Simulation summary

Q: What does HSE06 hybrid DFT give for the (010) surface of BaCu2HfSe4 (I222) (11.5 Å film)?
A: The specific surface energy is 0.12 J/m2.

Q: What does DFT-LDA give for MoOI3Cl (Cm, monoclinic) (remark: doubtful: the cell and its end members may not have kept one structure)?
A: The excess enthalpy over a mechanical mixture of I4 MoOCl4 and I4 MoOI4 is 5.558 meV/atom.

Q: What does r2SCAN meta-GGA give for MnSnNi6 (Fm-3m, cubic)?
A: The cell volume per atom is 12.0 Å³/atom.

Q: What does r2SCAN meta-GGA give for neutral interstitial Al in Y2NiAl8 (P4/mmm, tetragonal) (33-atom cell)?
A: The largest displacement of a host atom is 1.258 Å.